DFT-r2SCAN gives the (0001) surface plane of NiAgSn2 (P-3m1, #164) (no spin) a work function of 4.02 eV.
DFT-r2SCAN gives the (101) surface of NbW (Cmmm) a work function of 3.91 eV.
r2SCAN+rVV10 predicts that the (21-30) surface plane of B82-Zr2Al has a work function of 3.92 eV.
DFT-r2SCAN predicts that the (21-31) surface of ThRu3Si2 (P6/mmm) has a work function of 4.31 eV.
r2SCAN+rVV10 predicts that the (110) surface plane of Zr4TiSiSb2 (I4/mcm, #140) has a work function of 4.04 eV.
DFT-r2SCAN predicts that the (015) surface of Gd3Pt4Zn4 (Immm) has a work function of 3.76 eV.
DFT-r2SCAN gives the (130) surface plane of ScRh2Si (Cmcm, #63) a work function of 4.27 eV.
DFT-r2SCAN predicts that the (001) surface plane of La3O3Se (C2/m, #12) has a work function of 2.65 eV.
DFT-r2SCAN gives the (0001) surface plane of HfTa2C2 (R-3m, #166) a work function of 5.02 eV.
RPBE gives the (114) surface plane of Mn3Co4Ge (I4/mmm, #139) a work function of 4.43 eV.
DFT-r2SCAN gives the (102) surface of SmNi2P2 (I4/mmm) (no spin) a work function of 4.13 eV.
DFT-r2SCAN predicts that the (001) surface of CaMgAl (Imma) has a work function of 3.01 eV.
DFT-PBEsol gives the (001) surface of Hf4TaN4 (I4/m) a work function of 2.98 eV.
DFT-PBEsol gives the (100) surface of TiOF (P21/c) a work function of 3.87 eV.
DFT-r2SCAN gives the (111) surface plane of Ta5Ge3 (I4/mcm, #140) a work function of 4.31 eV.
DFT-r2SCAN gives the (201) surface plane of LuNiGa (Pnma, #62) (no spin) a work function of 3.73 eV.
DFT-PBEsol gives the (101) surface plane of C54-TiSi2 a work function of 4.93 eV. As measured, TiSi2 (Fddd) has a work function of 3.95 eV.
DFT-r2SCAN predicts that the (10-10) surface plane of C14 Ti2Ni3Si has a work function of 4.14 eV.
DFT-r2SCAN predicts that the (201) surface plane of ZrNi4Ge2 (P42/mnm, #136) (no spin) has a work function of 4.53 eV.
DFT-PBEsol predicts that the (110) surface plane of cubic ScB12 has a work function of 4.12 eV.
DFT-r2SCAN predicts that the (001) surface of Hf5BN4 (I4/m) has a work function of 2.60 eV.
DFT-r2SCAN gives the (01-13) surface plane of Y3Zr2N4 (P-3m1, #164) a work function of 2.47 eV.
DFT-r2SCAN predicts that the (107) surface plane of Cu8Ag (I4/mmm, #139) has a work function of 4.66 eV.
DFT-r2SCAN predicts that the (01-18) surface plane of Hf2ZrC2 (R-3m, #166) has a work function of 3.35 eV.